Simulation summary

monoclinic hafnium dioxide, complex of an interstitial N atom and an interstitial H atom, charge +1, spin 1/2, about C1 symmetry, nucleus: O with 4 Hf at 2.15 to 2.27 Å, 2.58 Å from the atom with the most spin / hybrid DFT (HSE06) (remark: this charge is never the stable one) / isotropic ¹⁷O hyperfine coupling a: -16.4 MHz / axial ¹⁷O hyperfine coupling b (A∥ = a + 2b): -6.46 MHz / quadrupole coupling eQVzz/h of ¹⁷O: -0.73 MHz / field-gradient asymmetry η: 0.21 / net spin on the atom (in its Voronoi cell): 0.037 electrons / net s spin on the atom (in its PAW sphere): 0.002 electrons
2H-aluminium nitride, Si substituting for Al, charge 0, spin 1/2, about Cs symmetry, nucleus: Al with 4 N at 1.88 to 1.91 Å, 5.22 Å from the atom with the most spin, mean of 2 alike / PBEsol on HSE06 geometries (remark: this charge is never the stable one) / quadrupole coupling eQVzz/h of ²⁷Al: 2.11 MHz / net spin on the atom (in its Voronoi cell): 0.010 electrons
HfF4(100), reaction Hf(NH3)* + NH3(g) → Hf(NH3)2* at a top Hf atom (originally bonded to 6 F), lateral cell area of 1.52 nm² / RPBE//r2SCAN+rVV10 (remark: not checked against measurements) / reaction energy of the ligand's uptake: -0.35 eV
the gas-phase reaction PdCl2(PMe3)2 → PdCl(PMe3)2 + Cl / a collision-limit estimate on ωB97M-V//PBE0-D3(BJ) (remark: not checked against measurements) / log10 of an upper bound on the high-pressure rate constant in s⁻¹ (200 °C): -22.3 / log10 of an upper bound on the high-pressure rate constant in s⁻¹ (300 °C): -15.4 / log10 of an upper bound on the high-pressure rate constant in s⁻¹ (400 °C): -10.5
pristine p(2×2)-reconstructed Ge(100) with buckled dimers, Si atom (in ClH2Si; bonded to 2 H and Cl, and to Ge of the surface) of reacted SiH2Cl2 (split into ClH2Si (on Ge) and Cl (on Ge)), surface coverage 0.78 nm⁻² / PBEsol ΔSCF on r2SCAN+rVV10 geometries (remark: its lab check passed, but had no case like this; other products may be lower) / core-level Si 2p3/2 binding energy (from the vacuum level of the adsorbate-free surface, calibrated to one measured line): 105.63 eV
N vacancy near the interface of a SiO2 layer on top of Si3N4, at a depth of 1.1 Å in amorphous SiO2 from interface 1, 3-fold coordinated by Si, EF = E_VBM of a-Si3N4, relative to molecular N2 / hybrid DFT (HSE06) (remark: one site in one model; the defect moves or rebonds away from this site; probably a metastable form; not converged with the cell's size; not checked against measurements) / formation energy (charge -1): 5.60 eV
a-In–Ga–Zn–O with cation ratio In:Ga:Zn = 1:3:2, Ga atom (bonded to 4 O; 3.62 Å from the defect) at an O vacancy (charge +2; the missing O was bonded to 2 In and 1 Ga; nearest metals Ga at 2.0 Å, Ga at 2.4 Å, In at 2.4 Å, In at 3.0 Å and Ga at 3.0 Å) / DFT (r2SCAN) (remark: not checked against measurements; a learned potential made the glass; includes a lasting rearrangement of the glass; without the cell's charged background, about 0.2 eV higher per unit of positive charge; with the core hole its sign may differ) / initial-state Ga 1s binding-energy shift (relative to its element's mean in the defect-free film): 0.08 eV / initial-state Ga 1s binding-energy shift (relative to the same atom without the defect): 0.17 eV
PH2* dissociation to PH* and H* on the Mo/N termination of β-Mo2N(001) / harmonic transition-state theory on RPBE//rev-vdW-DF2 (remark: the program warned about an electronic state; the saddle is mainly another motion than the bond's breaking) / log10 of the backward rate constant in s⁻¹ (300 °C, per site at unit coverages): 2.6
Cr substitutional at the Se site of freestanding single-layer 2H-WSe2 / dielectric-dependent range-separated hybrid r2SCAN (remark: such values missed their lab check) / transition level above valence band (+1/0): 0.65 eV / transition level below conduction band (+1/0): 1.93 eV / transition level relative to the vacuum level (+1/0): -5.12 eV / transition level above valence band (0/-1): 1.62 eV / transition level below conduction band (0/-1): 0.95 eV / transition level relative to the vacuum level (0/-1): -4.14 eV
zirconium trialuminide (Al3Zr) (I4/mmm), interstitial O atom, D0₂₃ structure / DFT (PBEsol) (remark: not checked against measurements) / formation energy relative to that of O's most stable site (extreme Al-rich limit, where a native defect costs no energy): 0.62 eV / formation energy relative to that of O's most stable site (extreme Zr-rich limit, where a native defect costs no energy): 0.00 eV / formation energy relative to that of O's most stable site (chemical potentials midway between their two extremes): 0.00 eV
Ta (Im-3m), under a constant hydrostatic pressure of 4 GPa, in tension along [111], other stresses relaxed, stress and strain counted from the hydrostatic state / DFT (r2SCAN) / volume change (at 1% tensile strain): 0.3 % / volume change (at 2.5% tensile strain): 0.9 % / volume change (at 5% tensile strain): 1.7 % / volume change (at 7.5% tensile strain): 2.4 % / volume change (at 8.8% tensile strain): 2.5 %
AlMo3(210) (Pm-3n), outer planes as cut: Al/Mo/AlMo4/Mo at depths of 0.0/0.6/1.1/1.7 Å / optB88-vdW//rev-vdW-DF2 (remark: not checked against measurements) / surface energy (at mid-range chemical potentials): 2.8 J/m2
formation of the Cl⁺ fragment ion from gaseous AlCl(OSiH3)⁺ by neutral loss of Al(OSiH3) / ωB97M-V//ωB97X-D3(BJ) (remark: not checked against measurements) / dissociation energy at 0 K: 8.44 eV
a-In–Ga–Zn–O with cation ratio In:Ga:Zn = 1:2:1, Ga atom (neighbours O at 1.85, 1.91 and 1.93 Å; nearest metal Zn at 2.96 Å; 1.78 Å from the defect) with the most spin in its sphere at an O vacancy (charge +1; the missing O was bonded to 1 In and 2 Ga; nearest metals Ga at 1.8 Å, Ga at 2.3 Å, In at 3.3 Å, In at 3.3 Å and Ga at 3.5 Å) / HSE06 on r2SCAN geometries (remark: a learned potential made the glass; this form is never the stable one in HSE06) / net s spin on the atom (in its PAW sphere): 0.190 electrons / net p spin on the atom (in its PAW sphere): 0.136 electrons / net d spin on the atom (in its PAW sphere): 0.000 electrons
Tl + Pb system (two neutral atoms in free space), lowest-energy state found, with respect to the isolated atoms / scalar-relativistic PBE0 (remark: not checked against measurements) / interaction energy (0.45 Å apart): 8520.9 eV / interaction energy (0.5 Å apart): 5971.9 eV / interaction energy (0.6 Å apart): 3197.7 eV / interaction energy (0.7 Å apart): 1838.5 eV / interaction energy (0.8 Å apart): 1097.9 eV / interaction energy (0.9 Å apart): 677.3 eV
H-covered GaN(000-1), reaction SiH4(g) + H* → SiH3* + H2(g) (exchange with a surface group; the molecule's H atom bonds to the surface group's H atom, and the rest of the molecule stays on the surface) at a surface N atom, H on three top atoms in four, 1.05 nm² cell / RPBE//r2SCAN+rVV10 (remark: not checked against measurements) / adsorption energy before reaction (negative if bound): 0.23 eV / reaction energy (from the separated reactants to the separated products): 0.21 eV / reaction energy (from the separated reactants to the adsorbed products, before desorption): 0.22 eV / desorption energy of the gaseous product: -0.01 eV
amorphous SiO2 with 4.1 OH per nm², HfCl4 adsorbed on a full inhibitor layer of (3-aminopropyl)triethoxysilane (bound by APTES + H* → SiC7H18NO2* + C2H6O; 1.4 per nm²), 1.45 nm² cell / optB88-vdW//r2SCAN+rVV10 (remark: not checked against measurements; one patch of a glass that a learned potential made; the slab has a lower form) / molecular adsorption energy (negative if bound): -0.88 eV
V_O defect in a stack of a-HfO2 sandwiched between W(110) electrodes, 1.3 angstrom from the electrode's outer atomic plane at interface no. 2, bonding partners 1 Hf and 3 W, 8.8×10¹³ per square centimetre / DFT (PBEsol) (remark: one site in one model; only its sign was checked against measurements) / shift of the electron barrier (positive if the effective work function rises): 0.03 eV
CO_ads on rhodium (111) / r2SCAN+rVV10//rev-vdW-DF2 (remark: the same calculation in rev-vdW-DF2 missed its lab check; the slab's lower magnetic state isn't used) / adsorption energy (negative if bound): -2.30 eV / formation energy (against CH4(g), H2O(g) and H2(g)): 0.77 eV
beta-Si3N4 (P63/m), interstitial O next to interstitial O, in its lowest form at each charge / hybrid DFT (HSE06) (remark: not checked against measurements) / lowest principal value of the elastic dipole (positive if it expands the crystal) (charge -2, Fermi level at the valence band top): 6.7 eV / middle principal value of the elastic dipole (positive if it expands the crystal) (charge -2, Fermi level at the valence band top): 15.1 eV / highest principal value of the elastic dipole (positive if it expands the crystal) (charge -2, Fermi level at the valence band top): 33.8 eV
aqueous half-reaction [Au(C2O4)(OH)(H2O)] + 2 e⁻ ⇌ [Au(C2O4)(OH)]²⁻ + H2O, ligand, in any protonation state: oxalate / ωB97M-V/SMD//B3LYP-D4 with 12 explicit outer waters plus a DLPNO-CCSD(T) correction found without them (remark: the method's mean absolute error on like measurements is 0.09 V) / standard reduction potential vs SHE: 0.83 V
As migration along the Σ5 (310)[001] symmetric tilt grain boundary in fcc Cu / RPBE (remark: the same calculation in r2SCAN missed its lab check) / energy of the substitutional As above the most stable state of As there: 0.00 eV / energy of the pair of substitutional As and a vacancy on Cu sites above the most stable state of As there: 0.43 eV / energy of the As interstitial or interstitialcy above the most stable state of As there: 0.31 eV
SiO2/strained-Si0.5Ge0.5(001) (in-plane lattice constant of Si), Si atom (bonded to 1 O at 1.66 Å, 2 Si at 2.36 to 2.40 Å and 1 Ge at 2.41 Å; 0.8 Å into the Si0.5Ge0.5 from the interface) in a stack / r2SCAN ΔSCF on HSE06 geometries (remark: atoms' shifts narrowly missed their lab check; one small model of the interface; the alloy is an ordered stand-in; the frozen core made Si's shifts 12% too large in test molecules) / core-level Si 2p binding-energy shift (relative to the mean line inside the Si0.5Ge0.5): 0.97 eV
the Si adatom on Si-terminated A15 Mo3Si(210), ideal cut, lowest-energy termination / RPBE (remark: not checked against measurements; this ideal face wouldn't be stable in equilibrium) / effective formation energy (against the bulk, stoichiometric crystal at 300 °C): -1.24 eV
tetragonal BaTiO3 (P4mm), As on O's site, on the 1b site with 2 Ti neighbours at a mean 2.05 Å, in the growth that favours it most, with chemical potentials relative to the elements of -0.18 eV for As and -4.18 eV for O / r2SCAN with HSE06 band edges (remark: the perfect host is probably unstable at 0 K; an unsure finite-size correction; not checked against measurements) / formation energy with Fermi level at valence band top (charge +5): -5.63 eV
titanium diphosphide (TiP2) (Pnma), r2SCAN-relaxed structure, b < a < c / HSE06 + Boltzmann transport with a constant mean free path (remark: not checked against measurements) / transverse orbital magnetoresistance Δρ/ρ (averaged over three axes, with field times mean free path at 100 T nm): 2.6 % / transverse orbital magnetoresistance Δρ/ρ (averaged over three axes, with field times mean free path at 1000 T nm): 61 % / longitudinal orbital magnetoresistance Δρ/ρ (averaged over three axes, with field times mean free path at 100 T nm): 1.0 % / longitudinal orbital magnetoresistance Δρ/ρ (averaged over three axes, with field times mean free path at 1000 T nm): 14 %
SiClF3* -> SiF3* + Cl* on RhSi(011) with the MnP structure, Si-terminated, in the b < a < c setting / r2SCAN+rVV10//rev-vdW-DF2 (remark: not checked against measurements) / reaction energy (each species adsorbed separately): -1.30 eV
InGaZnO4 (amorphous, low density, 5.24 g/cm³), O atom (bonded to 1 In and 2 Ga; 3.86 Å from the defect) at interstitial H (charge -1; as H on metal; nearest metals In at 1.8 Å, Zn at 2.0 Å, Zn at 2.4 Å, Zn at 2.5 Å and In at 3.2 Å) / LAK on r2SCAN geometries (remark: such values missed their lab check; a learned potential made the glass; usually not the lowest form at this charge) / quadrupole coupling C_Q of ¹⁷O: 3.30 MHz
aqueous conversion of [In(C3H5O3)(H2O)4]²⁺ (octahedral, singlet, ligand bound by 1 alcohol OH and 1 carboxyl O, protonated at coordinated alcohol O) to [In(C3H5O3)(H2O)5]²⁺ (pentagonal bipyramidal, singlet, ligand bound by 2 carboxyl O, protonated at alcohol O), balanced by liquid water; ligand, in any protonation state: L-lactate / PBE0-D3(BJ)/SMD//B3LYP-D4 with no outer waters (remark: not checked against measurements) / standard Gibbs energy change at 25 °C: 4.7 kJ/mol
Si(110) with H termination away from the reaction site, reaction SiH2Cl2(g) → SiHCl2* + H* (dissociative adsorption) at two bonded surface atoms (bare Si and bare Si), 1.25 nm² slab cell / transition-state theory on RPBE//r2SCAN+rVV10 (remark: r2SCAN+rVV10 missed its lab check on barriers) / log10 of the rate of crossing the barrier in s⁻¹ (from the gas at 1 Torr, per free site, 400 °C): -4.0 / log10 of the rate of crossing the barrier in s⁻¹ (from the gas at 1 Torr, per free site, 600 °C): -2.8 / log10 of the rate of crossing the barrier in s⁻¹ (from the gas at 1 Torr, per free site, 800 °C): -2.0 / log10 of the rate of crossing the barrier in s⁻¹ (from the gas at 1 Torr, per free site, 1000 °C): -1.5
a-In–Ga–Zn–O with cation ratio In:Ga:Zn = 5:1:3, Zn atom (bonded to 4 O; 3.84 Å from the defect) at an O vacancy (charge 0; the missing O was bonded to 4 In; nearest metals In at 1.8 Å, In at 2.2 Å, In at 2.3 Å, In at 2.5 Å and In at 3.7 Å) / DFT (r2SCAN) (remark: such values missed their lab check; a learned potential made the glass) / quadrupole coupling C_Q of ⁶⁷Zn: 23.3 MHz / field-gradient asymmetry η: 0.54
Na adatom on a free-standing 1H-WSe2 monolayer with a V_Se2 column vacancy (top and bottom Se of the same column missing) / HSE06+rVV10 on r2SCAN+rVV10 geometries (remark: not checked against measurements) / barrier to pass through the sheet from where it lands: 4.84 eV